Simulation summary

Q: What does r2SCAN give for LiTaRu2 in Fm-3m (on the lattice of LiWRu2)?
A: The B_0 is 233 GPa.

Task: estimate the PET-MAD-S 1.6 (machine-learned potential) result for tetragonal Cu2NI in I-4m2, tetragonal.
Answer: B_0 74 GPa

Task: estimate the rigid-ion Morse (force field) result for Sn2GeSiO8 in Cmmm.
Answer: B_0 254 GPa

Task: estimate the vdW-DF-C09 result for 1T-PtSe2 in P-3m1, trigonal (at the lattice parameters of PtS2) (remark: doubtful: it relaxed to a cell whose proportions differ from the given one's by over 8%).
Answer: B_0 186 GPa

Task: estimate the PBEsol result for trigonal Cd4S2SeTe in P3m1, trigonal.
Answer: B_0 52 GPa

Task: estimate the PET-OMat-S (machine-learned potential) result for Ti3Fe6Sn2C in P-3m1.
Answer: B_0 161 GPa

Task: estimate the PBE result for face-centered cubic Pt.
Answer: B_0 250 GPa
Measurements on it find a bulk modulus of 277 GPa (298 K).

Q: What does PBE give for orthorhombic NbZr2O6 in Immm, orthorhombic?
A: The B_0 is 244 GPa.

Task: estimate the PET-OMat-S (machine-learned potential) result for orthorhombic InAlAsSb in Pmm2, orthorhombic.
Answer: B_0 49 GPa

Q: What does PET-OMAD-S (machine-learned potential) give for B2 RuTi in Pm-3m, cubic?
A: The B_0 is 206 GPa.

Q: What does PET-OMAD-S (machine-learned potential) give for monoclinic ordered Si0.5Ge0.5 in Cm, monoclinic?
A: The B_0 is 76 GPa.

Task: estimate the PET-OMat-S (machine-learned potential) result for trigonal MgFeTe2 in P3m1, trigonal.
Answer: B_0 38 GPa

Task: estimate the PBEsol result for Heusler YCu2In in Fm-3m.
Answer: B_0 98 GPa

Q: What does PET-OMAD-S (machine-learned potential) give for trigonal InAl2AsSb2 in P3m1, trigonal?
A: The B_0 is 50 GPa.

Q: What does SevenNet-l3i5 (machine-learned potential) give for rhombohedral ScAl5N6 in R3, rhombohedral?
A: The B_0 is 180 GPa.

Task: estimate the PET-OMat-S (machine-learned potential) result for orthorhombic Pd2FeCo in Pmm2, orthorhombic.
Answer: B_0 164 GPa